{"formula": "ferroelectric orthorhombic hafnium oxide", "case": "Al_Hf–V_O pair, charge +2, spin 1/2, on the O site with 4 Hf at a mean 2.18 Å, about C1 symmetry, nucleus: Hf with 6 O at 2.00 to 2.20 Å, 3.24 Å from the atom with the most spin", "xc": "DD-PBE0 on HSE06 geometries", "remark": "the electron may be partly the host's own; the isotropic part lacks core polarization", "isotropic component of the ¹⁷⁷Hf hyperfine tensor [MHz]": -3.96, "¹⁷⁷Hf anisotropic hyperfine parameter b (A∥ = a + 2b) [MHz]": -0.20}
{"formula": "HfZrO₄ (HZO)", "sg": "No. 7", "case": "La_Zr–La_Zr pair, polar orthorhombic phase, Hf and Zr in alternate (001) planes, charge -1, spin 1/2, about C1 symmetry, nucleus: Hf with 7 O at 2.00 to 2.36 Å, 2.08 Å from the atom with the most spin", "xc": "HSE06", "remark": "this charge is never the stable one; the isotropic part lacks core polarization", "isotropic component of the ¹⁷⁷Hf hyperfine tensor [MHz]": -23.2, "¹⁷⁷Hf anisotropic hyperfine parameter b (A∥ = a + 2b) [MHz]": -0.97}